First-principles data

With r²SCAN+rVV10, we obtain for N,N-dimethylaniline adsorbed on a-HfO2 (6.7 OH/nm²) (1.19 nm² cell) (remark: not checked against measurements; one patch of a glass that a learned potential made) a molecular adsorption energy (negative if bound) of -1.23 eV. With rev-vdW-DF2//r²SCAN+rVV10, we obtain for dichlorobis(cyclopentadienyl)hafnium adsorbed on a full inhibitor layer of bis(dimethylamino)dimethylsilane (bound by SiMe2(NMe2)2 → SiC6H17N2* + ½ H2; 1.9 per nm²), less one molecule per cell, on bare Ru(0001) (1.57 nm² cell) (remark: not checked against measurements) a molecular adsorption energy (negative if bound) of -1.04 eV. With rev-vdW-DF2//r²SCAN+rVV10, we obtain for tricarbonyl(trimethylenemethane)ruthenium adsorbed on a full inhibitor layer of benzoic acid (bound by PhCOOH + OH* → C7H5O2* + H2O; 0.7 per nm²) on methylated amorphous SiO2 as a model for SiOCH, with 2.8 Si–CH3 nm⁻² and 1.4 OH nm⁻² (1.45 nm² cell) (remark: not checked against measurements; one patch of a glass that a learned potential made; the slab may have a lower form) a molecular adsorption energy (negative if bound) of -0.55 eV. With r²SCAN+rVV10, we obtain for bis(cyclopentadienyl)dihydridomolybdenum adsorbed on a full inhibitor layer of acetic acid (bound by AcOH → C2H3O2* + ½ H2; 5.6 per nm²) on bare TiN(100) (1.78 nm² cell) (remark: not checked against measurements) a molecular adsorption energy (negative if bound) of -0.55 eV. With r²SCAN+rVV10, we obtain for bis(ethylcyclopentadienyl)ruthenium adsorbed on a full inhibitor layer of acetic acid (bound by AcOH → C2H3O2* + ½ H2; 7.4 per nm²) on bare W(110) (1.48 nm² cell) (remark: not checked against measurements) a molecular adsorption energy (negative if bound) of -0.60 eV. With rev-vdW-DF2//r²SCAN+rVV10, we obtain for MoCl5 adsorbed on a full inhibitor layer of butylphosphonic acid (bound by BuPO3H2 + OH* → PC4H10O3* + H2O; 5.4 per nm²) on a-Al2O3 (7.2 OH/nm²) (1.11 nm² cell) (remark: not checked against measurements; one patch of a glass that a learned potential made; the reference layer relaxed to a lower form; the slab has a lower form) a molecular adsorption energy (negative if bound) of -0.47 eV. Calculations on tetrakis(dimethylamido)hafnium adsorbed on a full inhibitor layer of butylphosphonic acid (bound by BuPO3H2 + OH* → PC4H10O3* + H2O; 4.7 per nm²) on amorphous Ta2O5 with 4.7 OH per nm² (1.27 nm² cell) with optB88-vdW//r²SCAN+rVV10 (remark: not checked against measurements; one patch of a glass that a learned potential made; the slab has a lower form) yield a molecular adsorption energy (negative if bound) of -0.98 eV. Calculations on MoCl5 adsorbed on a full inhibitor layer of benzotriazole (bound by benzotriazole → C6H5N3*; 2.0 per nm²) on bare Mo(110) (1.54 nm² cell) with r²SCAN+rVV10 (remark: not checked against measurements; the inhibitors move aside, over an unknown barrier) yield a molecular adsorption energy (negative if bound) of -3.90 eV.